Within r2SCAN meta-GGA, a sheet of GaBCO (remark: doubtful) is found to have an E$_{vac}$ − E$_{VBM}$ of 6.45 eV. Within r2SCAN meta-GGA, a nanosheet of MoSTe (-1% uniaxial strain along the shortest lattice vector) (remark: doubtful) is found to have an E$_{vac}$ − E$_{VBM}$ of 6.05 eV. Within HSE06@PBE, a nanosheet of Mo$_2$SSe$_3$ (+3.2% uniaxial strain along the shortest lattice vector) (remark: doubtful) is found to have an E$_{vac}$ − E$_{VBM}$ of 5.43 eV. A nanosheet of OTl$_2$ was studied in HSE06@PBE, where its E$_{vac}$ − E$_{VBM}$ equals 5.33 eV. A sheet of WMoS4 (+2% biaxial strain in its plane) was studied in HSE06@PBE, where its E$_{vac}$ − E$_{VBM}$ equals 5.90 eV. Within HSE03, a sheet of HfTiS2Se2 (-1.6% biaxial strain in its plane) is found to have an E$_{vac}$ − E$_{VBM}$ of 5.84 eV. Within DFT-LDA, a sheet of SnGeS2 is found to have an E$_{vac}$ − E$_{VBM}$ of 5.11 eV. A nanosheet of HfS$_4$Sn was studied in DFT (PBEsol), where its E$_{vac}$ − E$_{VBM}$ equals 6.53 eV. Within r2SCAN meta-GGA, a nanosheet of SSeSn (remark: doubtful) is found to have an E$_{vac}$ − E$_{VBM}$ of 6.24 eV. A nanosheet of GaS was studied in DFT (PBE), where its E$_{vac}$ − E$_{VBM}$ equals 6.22 eV. Within WC, a nanosheet of Bi$_2$GeTe$_4$ (remark: doubtful) is found to have an E$_{vac}$ − E$_{VBM}$ of 4.65 eV. A nanosheet of MgO$_3$Sn$_2$ (+1% uniaxial strain along the shortest lattice vector) was studied in DFT-LDA, where its E$_{vac}$ − E$_{VBM}$ equals 5.13 eV. A nanosheet of AlB$_3$N$_2$P$_2$ (in-plane ε$_{xx}$ = ε$_{yy}$ = -1.5%) was studied in DFT (PBEsol) (remark: doubtful), where its E$_{vac}$ − E$_{VBM}$ equals 5.07 eV. Within DFT (PBE), a nanosheet of S$_6$Sn$_2$Zr is found to have an E$_{vac}$ − E$_{VBM}$ of 6.65 eV. A nanosheet of SbScSeTe$_2$ (+0.5% uniaxial strain along the shortest lattice vector) was studied in HSE06 hybrid DFT (remark: doubtful: the k-points may have missed a band edge, or a crossing of bands), where its E$_{vac}$ − E$_{VBM}$ equals 6.25 eV. Within DFT (PBE), a sheet of Ga2SeS (remark: doubtful) is found to have an E$_{vac}$ − E$_{VBM}$ of 5.97 eV. Within PBE0@PBE, a sheet of Ge2CO2 is found to have an E$_{vac}$ − E$_{VBM}$ of 8.82 eV. A nanosheet of MoSe$_2$ was studied in vdW-DF2, where its E$_{vac}$ − E$_{VBM}$ equals 5.68 eV. Within RPBE+D3, a nanosheet of BiSb$_3$Te$_6$ (in-plane ε$_{xx}$ = ε$_{yy}$ = +1%) is found to have an E$_{vac}$ − E$_{VBM}$ of 4.88 eV. Within PBE+rVV10L, a nanosheet of MoS$_6$W$_2$ (+2.4% uniaxial strain along the shortest lattice vector) is found to have an E$_{vac}$ − E$_{VBM}$ of 5.82 eV. Within DFT (PBE), a nanosheet of SnTe (uniaxial strain of -0.75% in the sheet plane, transverse to the shortest primitive vector) (remark: doubtful: the k-points may have missed a band edge, or a crossing of bands) is found to have an E$_{vac}$ − E$_{VBM}$ of 4.08 eV. Within HSE06@PBE, a nanosheet of OZn (in-plane ε$_{xx}$ = ε$_{yy}$ = +3%) is found to have an E$_{vac}$ − E$_{VBM}$ of 5.88 eV. Within DFT (PBE), a nanosheet of MoSeTe (remark: doubtful) is found to have an E$_{vac}$ − E$_{VBM}$ of 5.50 eV. Within r2SCAN meta-GGA, a nanosheet of Br$_2$Hf is found to have an E$_{vac}$ − E$_{VBM}$ of 4.45 eV.